Computed values

At the r2SCAN molecular dynamics level, the recoil ejection of SiF from the surface of Si(100)(2×1) with Cl–Si–Si–Cl dimers after replacement of Cl by F to a coverage of 0.8 × 10¹⁴ atoms/cm² (kick along the outward normal to the group SiF as a whole, which has 3 Si-Si bonds to the surface and whose Si lies 1.95 Å below the highest atom, 1.18 nm² cell at 0 K, one trajectory after a recoil of 8.288 eV) shows a sphere-integrated magnetic moment on the SiF fragment after 9.09 fs of 0.00 μB, a sphere-integrated magnetic moment on the SiF fragment after 19.07 fs of 0.00 μB, a sphere-integrated magnetic moment on the SiF fragment after 31.17 fs of 0.16 μB, a sphere-integrated magnetic moment on the SiF fragment after 46.39 fs of 0.09 μB, a sphere-integrated magnetic moment on the SiF fragment after 64.98 fs of 0.08 μB and a sphere-integrated magnetic moment on the SiF fragment after 82.83 fs of 0.15 μB.